| Formula | Space group | Method | Result |
|---|---|---|---|
| Pt4Cu3 | R3, #146 | DFT (r2SCAN) | ε_1 at 633 nm -16; Im(ε) at 633 nm 24 |
| CaEu2Al2Ge4 | C2/m, #12 | DFT (r2SCAN) | Eu quadrupolar coupling constant C_Q (absolute value) 119 MHz; highest ν_NQR(Eu) 33.3 MHz; electric field gradient V_zz at Al 1.66 ×10²¹ V/m²; (V_xx − V_yy)/V_zz at the Al site 0.60; Al quadrupolar coupling constant C_Q (absolute value) 5.88 MHz; highest ν_NQR(Al) 1.66 MHz |